Simulation summary

[DFT (LDA)] CoCr2 [I4/mmm, No. 139], Cr(Co)^{0}, supercell of 27 atoms: DOS within ~0.4 eV of E_F = 1.072 states/eV per atom
[HISS] HfN7NbZr5 [R3m, No. 160], Hf(Zr)^{0} (site 4 of 5), supercell of 42 atoms: DOS within ~0.4 eV of E_F = 0.273 states/eV per atom
[DFT-HSE06] RuSn3Sr [I4mm, No. 107] (remark: doubtful: a reported test of magnetic order or of stability may not show what is said of it): DOS within ~0.4 eV of E_F = 0.527 states/eV per atom
[DFT-HSE06] Sc2Y3 [R-3m, No. 166]: DOS within ~0.4 eV of E_F = 1.292 states/eV per atom
[DFT-HSE06] Au3Ba2CaSn4 [P-4m2, No. 115], Ca(Ba)^{0}, supercell of 30 atoms: DOS within ~0.4 eV of E_F = 0.407 states/eV per atom
[r2SCAN+D3(BJ)] Sc7BiO4S8 [I4mm]: DOS within ~0.4 eV of E_F = 0.101 states/eV per atom, mixing energy relative to Bi2OS2 and Sc2OS2 in the P4/nmm structure = 40.78 meV atom⁻¹
[DFT-PBEsol] Mg2Pd3Sc [P4/mmm, No. 123]: DOS within ~0.4 eV of E_F = 0.448 states/eV per atom
[DFT-r2SCAN] Ag2CaSe4Te [Imma, No. 74], V(Ag)^{0} (site 2 of 2), supercell of 32 atoms: DOS within ~0.4 eV of E_F = 0.479 states/eV per atom
[mBEEF] AsPd5Zr [P4/mmm, No. 123]: DOS within ~0.4 eV of E_F = 0.352 states/eV per atom
[r2SCAN+rVV10] C2NbSi [Pmn2_1, No. 31], V(Nb)^{0}, supercell of 32 atoms: DOS within ~0.4 eV of E_F = 0.252 states/eV per atom
[mBEEF] Ca4LaSTe7Y3 [C2/m, No. 12], dopant pair: middle: DOS within ~0.4 eV of E_F = 0.447 states/eV per atom
[MS0] O6Rh2W [P4_2/mnm, No. 136], vanadium-for-W substitution, substitution level 1/4: DOS within ~0.4 eV of E_F = 0.262 states/eV per atom